Calculated properties

amorphous InGaZnO4 of low density (5.24 g/cm³), O atom (bonded to 2 Ga and 2 Zn; 3.57 Å from the defect) at interstitial H (charge +1; as a hydroxyl; nearest metals Zn at 2.7 Å, Zn at 2.7 Å, Zn at 2.7 Å, Zn at 3.5 Å and In at 3.8 Å) by r2SCAN (remark: not checked against measurements; a learned potential made the glass; without the cell's charged background, about 0.2 eV higher per unit of positive charge; with the core hole its sign may differ) → initial-state ΔBE(O 1s) vs. the O mean in the defect-free film -0.22 eV, initial-state O 1s core-level binding energy shift relative to the same atom in the defect-free structure 0.15 eV
a-In-Zn-O (cation ratio In:Zn = 1:3), O atom (bonded to 4 Zn; to 1 In and 3 Zn without the defect; 3.47 Å from the defect) at an O vacancy (charge 0; the missing O was bonded to 2 In and 2 Zn; nearest metals In at 1.7 Å, Zn at 2.3 Å, In at 2.5 Å, Zn at 2.6 Å and Zn at 3.1 Å) by r2SCAN (remark: not checked against measurements; a learned potential made the glass; it may ionize in a larger cell; includes a lasting rearrangement of the glass; with the core hole its sign may differ) → initial-state ΔBE(O 1s) vs. the O mean in the defect-free film 0.15 eV, initial-state O 1s core-level binding energy shift relative to the same atom in the defect-free structure 0.00 eV
amorphous In-Ga-Zn oxide (In:Ga:Zn = 4:2:3), O atom (bonded to 4 In; 2.74 Å from the defect) at interstitial H (charge -1; as a hydroxyl; nearest metals Zn at 2.5 Å, In at 2.5 Å, In at 2.5 Å, In at 2.7 Å and Zn at 2.9 Å) by r2SCAN (remark: not checked against measurements; a learned potential made the glass; it may ionize in a larger cell; metals trap two of the electrons, and in HSE06 such forms are almost never as stable as charge +1; without the cell's charged background, about 0.2 eV higher per unit of positive charge; with the core hole its sign may differ) → initial-state ΔBE(O 1s) vs. the O mean in the defect-free film 0.09 eV, initial-state O 1s core-level binding energy shift relative to the same atom in the defect-free structure -0.15 eV
amorphous phase of In-Ga-Zn-O with 5:1:6 cation stoichiometry, O atom (neighbours Zn at 1.93 Å (which has 4 O), Zn at 1.96 Å (4 O), In at 2.09 Å (6 O)), defect-free, melt-quenched sample 3 by r2SCAN (remark: not checked against measurements; a learned potential made the glass) → initial-state ΔBE(O 1s) vs. the O mean in the defect-free film -0.67 eV
a-In-Ga-O (cation ratio In:Ga = 3:1), O atom (bonded to 2 In and 1 Ga; 3.88 Å from the defect) at an O vacancy (charge +2; the missing O was bonded to 2 In and 1 Ga; nearest metals In at 2.4 Å, In at 2.5 Å, Ga at 3.0 Å, In at 3.2 Å and Ga at 3.4 Å) by r2SCAN (remark: not checked against measurements; a learned potential made the glass; without the cell's charged background, about 0.2 eV higher per unit of positive charge; with the core hole its sign may differ) → initial-state ΔBE(O 1s) vs. the O mean in the defect-free film -0.22 eV, initial-state O 1s core-level binding energy shift relative to the same atom in the defect-free structure 0.11 eV
amorphous phase of In-Ga-Zn-O with 1:2:1 cation stoichiometry, O atom (bonded to 1 In, 1 Ga and 1 Zn; 3.22 Å from the defect) at an O vacancy (charge +2; the missing O was bonded to 1 In, 2 Ga and 1 Zn; nearest metals Ga at 2.4 Å, Zn at 2.5 Å, In at 2.5 Å, Ga at 2.8 Å and Ga at 3.6 Å) by r2SCAN (remark: not checked against measurements; a learned potential made the glass; without the cell's charged background, about 0.2 eV higher per unit of positive charge; with the core hole its sign may differ) → initial-state ΔBE(O 1s) vs. the O mean in the defect-free film -0.21 eV, initial-state O 1s core-level binding energy shift relative to the same atom in the defect-free structure 0.24 eV
amorphous Ga-Zn oxide (Ga:Zn = 1:2), O atom (bonded to 2 Ga and 1 Zn; 3.17 Å from the defect) at interstitial H (charge +1; as a hydroxyl; nearest metals Zn at 2.3 Å, Zn at 2.4 Å, Ga at 2.5 Å, Zn at 2.5 Å and Zn at 2.6 Å) by r2SCAN (remark: not checked against measurements; a learned potential made the glass; without the cell's charged background, about 0.2 eV higher per unit of positive charge; with the core hole its sign may differ) → initial-state ΔBE(O 1s) vs. the O mean in the defect-free film 0.45 eV, initial-state O 1s core-level binding energy shift relative to the same atom in the defect-free structure 0.07 eV
amorphous In-Ga-Zn oxide (In:Ga:Zn = 5:1:3), O atom (bonded to 1 In, 1 Ga and 2 Zn; 3.51 Å from the defect) at an O vacancy (charge +2; the missing O was bonded to 1 Ga and 2 Zn; nearest metals Zn at 2.4 Å, Zn at 2.5 Å, Ga at 2.7 Å, In at 2.9 Å and Ga at 3.4 Å) by r2SCAN (remark: not checked against measurements; a learned potential made the glass; without the cell's charged background, about 0.2 eV higher per unit of positive charge; with the core hole its sign may differ) → initial-state ΔBE(O 1s) vs. the O mean in the defect-free film 0.46 eV, initial-state O 1s core-level binding energy shift relative to the same atom in the defect-free structure 0.06 eV